With r2SCAN+rVV10, we obtain for SrLa4Se5 (I4/mmm) a states at the Fermi level of 0.52 per eV per atom.
With DFT-r2SCAN, we obtain for FeRh2Cu2 (R-3m) a nearest neighbours (Fe–Cu) of 2.47 Å and a nearest neighbours (Fe–Rh) of 2.53 Å.
With DFT-r2SCAN, we obtain for ordered Ba0.5Ca0.5Pd2In (P-6m2, #187) a width of hyperbolic range of 0.00 eV and a mean interband ε2 from 800 to 2500 nm of 21.
With r2SCAN with spin–orbit coupling, we obtain for inverse Heusler Fe2CoGe an orbital moments (spins along a, Co) of 0.046 μB.
Calculations on Zr3NiPt2ZnIn2 (Amm2, #38) with DFT-r2SCAN yield an interband ε2 (3 eV) of 16 and an interband ε2 (5 eV) of 9.8.
With r2SCAN shifted to the HSE06 gap, we obtain for TlTa(PO4)2 (C2/m) a refractive index at long wavelengths of 1.78, an electronic permittivity of 3.16, a refractive index at 589 nm of 1.81, a birefringence at long wavelengths of 0.029, a birefringence at 589 nm of 0.033 and a Abbe number of 31.
Calculations on K4CrO4(NO3)2 (P21/c) with DFT-r2SCAN yield a distance to the next valence band of 0.00 eV.
With DFT-r2SCAN, we obtain for NaCuZrSe2S (Cmcm, #63) a band centre from the valence band top (filled shells, S 3p) of -3.79 eV.
Calculations on NaGd(SeO4)2 (P-1, #2) with DFT-r2SCAN yield a field gradient Vzz (Na) of 1.20 ×10²¹ V/m², a field gradient's asymmetry (Na) of 0.29, a quadrupole coupling size (Na) of 3.02 MHz, a highest NQR line (Na) of 1.53 MHz, a field gradient Vzz (Gd) of 15.2 ×10²¹ V/m² and a field gradient's asymmetry (Gd) of 0.65.
With DFT-r2SCAN, we obtain for Mg2Cu2Zn (C2/c, #15) a bulk modulus of 74 GPa.
Calculations on Ba2GdInSe5 (Cmc21, #36) with r2SCAN+rVV10 yield a bulk modulus of 40 GPa.
Calculations on Sr3Ta6Si4O26 (P-62m, #189) with GW (G0W0@r2SCAN) yield a theoretical band gap of 5.34 eV.